Computed values

r2SCAN+rVV10//rev-vdW-DF2 predicts that Ru(CH3C(O)CHC(CH2)O)(acac) adsorbed on Ru(0001) (acac: acetylacetonate) (remark: the same calculation in rev-vdW-DF2 missed its lab check) has an energy of formation from Ru(s), CH4(g), H2O(g) and H2(g) of 9.08 eV.
RPBE gives the Mo vacancy on bcc Mo(310) (in a larger cell of 156 sites, ideal cut) (remark: not checked against measurements) a formation energy with respect to the bulk of 0.22 eV.